Computed values

Calculations on Ge$_2$Mg$_6$Si (Immm) with PET-OMat-S (machine-learned potential) yield a compression modulus of 57 GPa. Calculations on CsRbCd$_2$Br$_6$ (cesium rubidium cadmium bromide) (Fm-3m) with DFT-PBEsol yield a compression modulus of 30 GPa. Calculations on Ga2AlPAs2 (P3m1) with PET-OMAD-S (machine-learned potential) yield a compression modulus of 69 GPa. With PET-OMat-S (machine-learned potential), we obtain for MnFe$_6$ intermetallic (C2/m) a compression modulus of 151 GPa. Calculations on C$_2$SiTi (P6$_3$mc) with DFT-PBEsol yield a compression modulus of 187 GPa. With DFT-PBE, we obtain for As$_3$In$_6$PSb$_2$ (P3m1) a compression modulus of 56 GPa. Experimentally, BaSnO3 (Pm-3m) has a bulk modulus of 145.87 GPa (cubic, ceramic, 298 K, about 95% dense, derived from measured E and G). With optB86b-vdW, we obtain for cubic BaSnO3 (Pm-3m) a compression modulus of 146 GPa. Calculations on MgZnCd$_2$O$_4$ (magnesium zinc cadmium oxide) (Amm2) with DFT-PBEsol yield a compression modulus of 108 GPa. With PET-MAD-S 1.6 (machine-learned potential), we obtain for GeMg$_4$N$_8$Si$_3$ (P1) a compression modulus of 168 GPa. Calculations on ordered NaBr$_{0.5}$Cl$_{0.5}$ (P4/mmm) with MACE-MPA-0 (machine-learned potential) yield a compression modulus of 21 GPa. With DFT-PBEsol, we obtain for Cs$_2$Pt$_3$S$_4$ (cesium platinum sulfide) (Fmmm) a compression modulus of 25 GPa. Calculations on ordered K$_{0.25}$Na$_{0.75}$H (Pm-3m) with PET-OMAD-S (machine-learned potential) yield a compression modulus of 19 GPa. Calculations on CoPt$_2$Si$_6$ (cobalt platinum silicide) (Immm) with SevenNet-l3i5 (machine-learned potential) yield a compression modulus of 152 GPa. Calculations on Al3GaP4 (Pm) with DFT-r2SCAN yield a compression modulus of 90 GPa. With MACE-MPA-0 (machine-learned potential), we obtain for Al2NP (P3m1) a compression modulus of 118 GPa. With DFT (LDA), we obtain for LiAgTa2O6 (R32) a compression modulus of 179 GPa. Calculations on AsBi$_4$BrSe$_3$Te (Cm) with PET-OMat-S+D3(BJ) (machine-learned potential) yield a compression modulus of 28 GPa. In experiments on C (diamond), the bulk modulus is 443 GPa (isothermal). With WC, we obtain for hexagonal diamond (C) a compression modulus of 429 GPa. Calculations on TiAlC$_2$ (titanium aluminum carbide) (R-3m) with DFT-PBE yield a compression modulus of 215 GPa. With DFT-PBE, we obtain for Ba4Sr (I4/m) a compression modulus of 18 GPa. Calculations on Co$_3$GePt$_5$Si$_7$ (Pm) with MACE-MPA-0 (machine-learned potential) yield a compression modulus of 183 GPa. With PET-OMat-S (machine-learned potential), we obtain for Cd12Se9Te2S (Cm) a compression modulus of 43 GPa. Calculations on MnFe$_3$ intermetallic (Pm-3m) with MEAM (force field) yield a compression modulus of 164 GPa. With SevenNet-l3i5 (machine-learned potential), we obtain for Al$_2$As$_2$Ga$_3$P$_3$ (Imm2) a compression modulus of 72 GPa.